Simulation summary

Task: estimate the HSE result for AlCo3MoV3 (space group P-6m2) (remark: doubtful: it includes the strain energy of another functional's geometry).
Answer: E_form 0.35 eV per atom

Task: estimate the SevenNet-0 (machine-learned potential) result for SnHf2Mg2O8 (space group C2/m).
Answer: E_form -2.79 eV per atom

Task: estimate the MACE-MPA-0 (machine-learned potential) result for LiBaSi (space group P6_3/mmc).
Answer: E_form -0.20 eV per atom

Task: estimate the LDA result for zinc-blende InSb (space group F-43m).
Answer: E_form -0.09 eV per atom
Measurements on it find a formation enthalpy of -31.13 kJ/mol, or -0.1613 eV/atom (298 K).

Q: What does PET-OMat-S (machine-learned potential) give for W3Ta5 (space group Im-3m)?
A: The E_form is -0.06 eV per atom.

Q: What does BLYP give for L12 Pt3Mn?
A: The E_form is -0.39 eV per atom.

Q: What does optB88-vdW give for Nb2Co3Si (space group P63/mmc) (remark: doubtful: it includes the strain energy of another functional's geometry)?
A: The E_form is -0.43 eV per atom.

Task: estimate the HSE result for Ga5InP4Sb2 (space group P3m1) (remark: doubtful: it includes the strain energy of another functional's geometry).
Answer: E_form -0.31 eV per atom